Simulation summary

* Ti2GaN [P63/mmc]: DFT-r2SCAN avg. on-site spring constant k of Ti 246 N/m, avg. on-site spring constant k of Ga 101 N/m, avg. on-site spring constant k of N 261 N/m
* Ba₄Cd₃Gd₂S₁₀ [Cmc2₁, No. 36]: r2SCAN+rVV10 avg. on-site spring constant k of Ba 75 N/m, avg. on-site spring constant k of Gd 124 N/m, avg. on-site spring constant k of Cd 94 N/m, avg. on-site spring constant k of S 94 N/m